monoclinic HfO2 (P21/c), interstitial Mo, charge +2, spin 1, about Ci symmetry, nucleus: O with 1 Mo at 2.05 Å and 3 Hf at 2.16 to 2.20 Å, 2.05 Å from the atom with the most spin, mean of 2 alike by r2SCAN on HSE06 geometries (remark: the ground state is unsure) => oxygen-17 quadrupole coupling constant (QCC) 2.08 MHz, spin-up minus spin-down electron count in the atom's Voronoi cell 0.103 electrons
rock-salt MgO, N$_{O}$ center, charge 0, spin 1/2, about D3d symmetry, nucleus: O with 6 Mg at 2.10 to 2.12 Å, 2.96 Å from the atom with the most spin, mean of 6 alike by r2SCAN on HSE06 geometries => oxygen-17 quadrupole coupling constant (QCC) -0.38 MHz, spin-up minus spin-down electron count in the atom's Voronoi cell 0.029 electrons
Si2N2O (Cmc21), O on N's site next to a vacancy of N, charge +1, spin 1/2, about C1 symmetry, nucleus: O with 2 Si at 1.61 to 1.64 Å, 1.61 Å from the atom with the most spin by r2SCAN on HSE06 geometries (remark: this charge is never the stable one) => oxygen-17 quadrupole coupling constant (QCC) -4.67 MHz, spin-up minus spin-down electron count in the atom's Voronoi cell 0.070 electrons
rutile SnO2 (P42/mnm), N on O's site, charge +3, spin 1, about C1 symmetry, nucleus: O with 3 Sn at 2.05 to 2.09 Å, 2.55 Å from the atom with the most spin by r2SCAN on HSE06 geometries (remark: this charge is never the stable one) => oxygen-17 quadrupole coupling constant (QCC) 6.10 MHz, spin-up minus spin-down electron count in the atom's Voronoi cell 0.061 electrons
rutile TiO$_{2}$ (No. 136), V$_{O}$ center, charge +1, spin 1/2, about Cs symmetry, nucleus: O with 3 Ti at 1.87 to 2.00 Å, 2.0 Å from the atom with the most spin by HSE (remark: the defect's images may have set the spin's place; its structure isn't quite that of the measured centre; the sign means little, as η is near 1) => oxygen-17 quadrupole coupling constant (QCC) -1.30 MHz, asymmetry parameter η 0.98
alpha-Al2O3 (R-3c), C on O's site, charge +3, spin 1/2, about C1 symmetry, nucleus: O with 4 Al at 1.85 to 1.97 Å, 2.52 Å from the atom with the most spin by r2SCAN on HSE06 geometries => oxygen-17 quadrupole coupling constant (QCC) 2.66 MHz, spin-up minus spin-down electron count in the atom's Voronoi cell 0.046 electrons
monoclinic InGaZnO$_{4}$ (No. 10), N$_{O}$–Al$_{Ga}$ complex, Ga and Zn ordered in rows, charge +2, spin 1/2, on the O site with 2 Ga and 2 Zn at a mean 1.99 Å, about Cs symmetry, nucleus: O with 2 Ga at 1.87 to 2.17 Å and 2 Zn at 1.97 to 2.00 Å, 3.29 Å from the atom with the most spin, mean of 2 alike by r2SCAN on HSE06 geometries => oxygen-17 quadrupole coupling constant (QCC) -2.44 MHz, spin-up minus spin-down electron count in the atom's Voronoi cell 0.015 electrons
HfSiO4 (I41/amd), Ge on Hf's site, charge -1, spin 1/2, about C2v symmetry, nucleus: O with 1 Si at 1.63 Å, 1 Ge at 2.07 Å and 1 Hf at 2.23 Å, 2.07 Å from the atom with the most spin, mean of 2 alike by HSE (remark: this charge is never the stable one; the sign means little, as η is near 1) => oxygen-17 quadrupole coupling constant (QCC) 4.07 MHz, asymmetry parameter η 0.90
m-ZrO$_{2}$, H$_{i}$ center, charge 0, spin 1/2, about C1 symmetry, nucleus: O with 4 Zr at 2.15 to 2.26 Å, 3.88 Å from the atom with the most spin by r2SCAN on HSE06 geometries (remark: this charge is never the stable one) => oxygen-17 quadrupole coupling constant (QCC) -0.54 MHz, spin-up minus spin-down electron count in the atom's Voronoi cell 0.029 electrons
monoclinic ordered Hf$_{0.5}$Zr$_{0.5}$O$_{2}$ (No. 7), H$_{i}$–V$_{O}$ complex, polar orthorhombic phase, Hf and Zr in alternate (001) planes, charge -2, spin 1/2, on the O site with 1 Hf and 2 Zr at a mean 2.11 Å, about C1 symmetry, nucleus: O with 1 Hf at 2.09 Å and 2 Zr at 2.10 to 2.13 Å, 3.59 Å from the atom with the most spin by r2SCAN on HSE06 geometries => oxygen-17 quadrupole coupling constant (QCC) 1.58 MHz, spin-up minus spin-down electron count in the atom's Voronoi cell 0.040 electrons
bixbyite In$_{2}$O$_{3}$ (No. 206), F$_{i}$–F$_{i}$ complex, charge -1, spin 1/2, about C1 symmetry, nucleus: O with 4 In at 2.13 to 2.20 Å, 2.67 Å from the atom with the most spin by r2SCAN on HSE06 geometries => oxygen-17 quadrupole coupling constant (QCC) 0.91 MHz, spin-up minus spin-down electron count in the atom's Voronoi cell 0.066 electrons
quartz (SiO$_{2}$) (No. 154), Ir$_{i}$ center, charge +1, spin 1, about C2 symmetry, nucleus: O with 2 Si at 1.61 Å, 3.45 Å from the atom with the most spin, mean of 2 alike by r2SCAN on HSE06 geometries => oxygen-17 quadrupole coupling constant (QCC) -5.17 MHz, spin-up minus spin-down electron count in the atom's Voronoi cell 0.009 electrons
beta-Ga2O3 (C2/m), interstitial O next to interstitial O, charge +1, spin 1/2, about C1 symmetry, nucleus: O with 1 O at 1.43 Å and 2 Ga at 1.89 to 1.94 Å, 2.46 Å from the atom with the most spin by r2SCAN on HSE06 geometries (remark: this charge is never the stable one) => oxygen-17 quadrupole coupling constant (QCC) -15.3 MHz, spin-up minus spin-down electron count in the atom's Voronoi cell 0.027 electrons
cubic Y$_{2}$O$_{3}$ (No. 206), V$_{Y}$ center, charge 0, spin 1/2, on the Y site with 6 O at a mean 2.28 Å, about C2 symmetry, nucleus: O with 1 O at 1.32 Å and 2 Y at 2.57 to 2.61 Å, with the most spin, mean of 2 alike by HSE (remark: the sign means little, as η is near 1) => oxygen-17 quadrupole coupling constant (QCC) 15.0 MHz, asymmetry parameter η 0.94
rutile GeO2 (P42/mnm), vacancy of Ge next to a vacancy of O, charge -1, spin 1/2, about Cs symmetry, nucleus: O with 2 Ge at 1.78 Å, 2.78 Å from the atom with the most spin, mean of 2 alike by DD-PBE0 on HSE06 geometries (remark: the sign means little, as η is near 1) => oxygen-17 quadrupole coupling constant (QCC) -6.80 MHz
wurtzite ZnO (P63mc), Cu on Zn's site next to N on O's site, charge +2, spin 1, about Cs symmetry, nucleus: O with 4 Zn at 1.92 to 2.02 Å, 3.93 Å from the atom with the most spin by DD-PBE0 on HSE06 geometries => oxygen-17 quadrupole coupling constant (QCC) -0.48 MHz, spin-up minus spin-down electron count in the atom's Voronoi cell 0.001 electrons